First-principles data

SrGaGeH in P3m1, -2% biaxial strain in the (10-10) plane by DFT-PBEsol => calculated band gap 0.3 eV
CaCdHg6S8 in P-42m, at 4 GPa by DFT-PBE => lattice constant a 5.887 Å, lattice constant c 11.81 Å, density 6.545 g/cm³, mean distance to the nearest neighbour 2.539 Å, shortest distance from Ca to its first shell of neighbours 2.653 Å, longest distance from Ca to its first shell of neighbours 2.653 Å
Cu3TaAs2I2 in Cc by DFT-PBEsol => hole mass (harmonic mean over directions) 0.558 m_e, energy relative to the Cmm2 order 4.460 meV/atom
RbKCuBr4 in I-4m2 by DFT-r2SCAN (remark: doubtful) => mean electron effective mass 1.24 m_e
lithium iron arsenide in P4/nmm, no spin by DFT-PBEsol (remark: doubtful: it includes the strain energy of another functional's geometry) => energy relative to the ferromagnetic start 1.62 meV per Fe atom
Rh2Ni3Al10 in P4/mmm, +4.5% biaxial strain in the (001) plane, other dimensions held by DFT-PBEsol => density of states within about 0.4 eV of the Fermi level 0.426 states/eV per atom, energy relative to the unstrained cell 48.48 meV/atom, mean in-plane stress, positive in tension 10.09 GPa
NaAgCuF4 in Pc, +6.75% shear strain between [010] and [001] by PBEsol+U => net magnetic moment 0.1 μB/atom
cobalt in I4/mmm by DFT-PBEsol => density 9.287 g/cm³, mean distance to the nearest neighbour 2.395 Å, lattice constant a 2.836 Å, lattice constant c 2.621 Å, mean distance from the Co site to its 10 nearest neighbours 2.440 Å; vs expt.: Co (bct (tetragonally distorted bcc), I4/mmm): a = 2.87, c = 2.792 Å (pseudomorphic strained film on Fe(001), up to 15 A thick, quantitative LEED); Co (α, hexagonal, P63/mmc): density 8.85 g/cm³ (293 K)